Calculated properties

| compound | space group | system | functional | remark | result |
|---|---|---|---|---|---|
| tetragonal CaNiSi3 | I4mm, tetragonal | (100) facet, d_slab = 4.0 Å | HSE06 | doubtful | density of electronic states g(E) within roughly 0.2 eV on either side of the Fermi level 0.377 states/eV per atom |
| tetragonal MgRh2Pt | P4/mmm, tetragonal | - | HSE06 | - | density of electronic states g(E) within roughly 0.4 eV on either side of the Fermi level 0.489 states/eV per atom |
| orthorhombic HfPTe | Immm, orthorhombic | (100) facet, d_slab = 10.8 Å | r2SCAN | doubtful: the gap is so narrow that the bands may be crossed or inverted | theoretical smallest valence-to-conduction band gap at the same k-point 0.164 eV |
| orthorhombic Ag6InSb | Pmm2, orthorhombic | - | BLYP | - | density of electronic states g(E) within roughly 0.4 eV on either side of the Fermi level 0.278 states/eV per atom |
| rhombohedral YSc3Ni4 | R-3m, rhombohedral | neutral yttrium monovacancy, 32-site supercell, all Δμ = 0 relative to the elemental phases | r2SCAN | - | defect formation enthalpy ΔHf 3.09 eV |
| triclinic Pt4Cu5Ge | P-1, triclinic | - | PBEsol | - | Debye temperature (elastic) 298.5 K |
| hexagonal BaMo3Se3 | P6_3/m, hexagonal | (0001) facet, d_slab = 11.2 Å | r2SCAN | - | work function φ 3.12 eV |
| triclinic MgPd4As2 | P1, triclinic | neutral arsenic monovacancy (site 2 of 4), 28-site supercell | r2SCAN | - | average outward displacement of the defect's nearest neighbors 0.184 Å; largest host-atom relaxation distance 1.331 Å |
| tetragonal Ba4PBiO | I4mm, tetragonal | neutral bismuth-on-phosphorus antisite, 35-site supercell | PBEsol | - | theoretical widest gap in the density of states around EF 0.459 eV; theoretical energy separation between the highest filled and lowest empty states 0.459 eV |
| trigonal Ta2Mo2Se5Te3 | P3m1, trigonal | neutral tantalum-on-molybdenum antisite (next to 6 Se), 36-site supercell, all Δμ = 0 relative to the elemental phases | HSE06 | doubtful: it includes the strain energy of another functional's geometry | defect formation enthalpy ΔHf -0.87 eV |
| cubic Mn3Cr5Co4Ge4 | P-43m, cubic | - | PBEsol | doubtful | volume 11.6 Å³ per atom |
| rhombohedral MgCd3STe3 | R3m, rhombohedral | - | HSE06 | - | length of lattice vector a 4.502 Å; c lattice constant 44.19 Å; volumetric mass density 4.987 g cm⁻³; average nearest-neighbor distance 2.714 Å; min. internuclear distance 2.543 Å |
| Cd6SSe4Te | Cm | neutral Cd vacancy (site 2 of 6), 36-atom cell | r2SCAN | - | average outward displacement of the defect's nearest neighbors -0.187 Å; largest host-atom relaxation distance 0.395 Å |
| cubic TaMn | Pm-3m, cubic | (110) facet, d_slab = 8.6 Å | PBEsol | - | work function φ 4.76 eV |
| tetragonal Cr2AgS4 | I4_1/amd, tetragonal | mercury dopant on a silver site, site fraction 1/4 | LDA | doubtful: it includes the strain energy of another functional's geometry | substitution energy E_sub -0.08 eV |
| trigonal La2Ir | P-3m1, trigonal | - | PBEsol | - | volume 33.3 Å³ per atom |
| monoclinic In4Ga3AlSb8 | Pm, monoclinic | silicon dopant on a gallium site (site 1 of 3), site fraction 1/6 | PBEsol | - | theoretical energy separation between the highest filled and lowest empty states 0.000 eV |
| orthorhombic B4PAsSb2 | Pmm2, orthorhombic | nitrogen dopant on an arsenic site, site fraction 1/8 | LDA | doubtful: it includes the strain energy of another functional's geometry | substitution energy E_sub 1.14 eV |
| hexagonal AuInBi | P6_3mc, hexagonal | - | PBEsol | - | c33 72.78 GPa; c44 8.98 GPa; Hill-averaged Poisson ratio 0.448; longitudinal wave velocity of the polycrystalline aggregate 2.588 km s⁻¹; polycrystalline transverse sound velocity 0.792 km s⁻¹; Debye temperature (elastic) 90.74 K |
| TiGeO4 | P21/c | (001) surface, 4.9 Å film | r2SCAN | - | specific surface energy 1.19 J m-2 |
| Li2MnI5 | Cm | - | PBEsol | - | maximum local spin moment 3.754 μ_B |
| rhombohedral NaYSSe | R3m, rhombohedral | phosphorus dopant on a selenium site, site fraction 1/7 | HISS | - | cell spin magnetic moment 1 μ_B |
| rhombohedral Co2Al5 | R-3m, rhombohedral | (11-20) facet, d_slab = 5.5 Å | EAM (force field) | - | specific surface energy 1.28 J m-2 |
| monoclinic Fe3PdPt3Ni2 | Cm, monoclinic | - | r2SCAN | - | density of electronic states g(E) within roughly 0.4 eV on either side of the Fermi level 0.667 states/eV per atom; spin polarization near the Fermi level -58.77 %; maximum local spin moment 3.335 μ_B; Fe3Pt4Ni2–Fe3Pd4Ni2 mixing energy (C2/m endmembers as reference) 0.799 meV atom⁻¹ |
| orthorhombic Pt3Ni | Pmmm, orthorhombic | (110) facet, d_slab = 6.6 Å | HSE06 | doubtful: it includes the strain energy of another functional's geometry | specific surface energy 1.47 J m-2 |
| Nb8AsP7 | Cmm2 | neutral As-on-Nb antisite (site 2 of 5), 32-atom cell | r2SCAN | - | average outward displacement of the defect's nearest neighbors 0.074 Å; largest host-atom relaxation distance 0.099 Å |
| monoclinic Pt4SeS7 | Pm, monoclinic | - | HSE06+D3 | - | volume 19.5 Å³ per atom |
| cubic MgPtSn | F-43m, cubic | neutral tin monovacancy, 24-site supercell, all Δμ = 0 relative to the elemental phases | PBEsol | doubtful | defect formation enthalpy ΔHf 2.84 eV |
| hexagonal Zr3CN2 | P-6m2, hexagonal | fluorine dopant on a nitrogen site (site 1 of 2), site fraction 1/12 | r2SCAN | doubtful: the average over energy may be far from the value at the Fermi level itself, and can even change the other way | density of electronic states g(E) within roughly 0.4 eV on either side of the Fermi level 0.257 states/eV per atom |
| SnAu2SbBi2 | Cm | - | HSE06 | - | volume 27.5 Å³ per atom |
| trigonal ZrTiSe3Te | P3m1, trigonal | neutral tellurium-on-titanium antisite, 54-site supercell | r²SCAN+D3(BJ) | - | density of electronic states g(E) within roughly 0.4 eV on either side of the Fermi level 0.248 states/eV per atom |
| rhombohedral CsO3Br | R3m, rhombohedral | (11-20) facet, d_slab = 12.9 Å | HSE06 | - | ionization potential 7.37 eV |